r²SCAN predicts that Bi2Ag2Au [Cmce] (+2.4% (100) biaxial strain) has a maximum first-shell Ag–neighbour separation r_max of 3.080 Å and an ε⊥ (normal to the (100) plane) of -3.206 %.